L10 AuCu [P4/mmm], +1% biaxial strain in the (001) plane, other dimensions held / PET-OMat-S (machine-learned potential) (remark: without LO-TO splitting) / highest zone-center phonon frequency: 178 cm-1
Ga3InSe2S2 [P3m1], +3.6% equibiaxial strain in (10-10), other strain components zero / HSE06@PBE / computed band gap: 1.32 eV